{"compound": "IGZO", "space_group": "R3m", "system": "Mg on the Ga site, ordered model, q = -1, n_def = 1×10²⁰ cm⁻³, without phonon-carrier scattering", "method": "r²SCAN + T-matrix and Boltzmann transport", "remark": "this method missed its lab check on dopants that give free carriers; the defect's scattering is probably a little low; the real, disordered material conducts heat much less well", "mean phonon relaxation rate due to defect scattering at 1.5 THz [ns⁻¹]": 0.49}